[BEEF-vdW against the same mixture relaxed again] AlHo4S2 in #63, compare: mixture: ΔE vs. competing-phase mixture (BEEF-vdW) = 18 meV/atom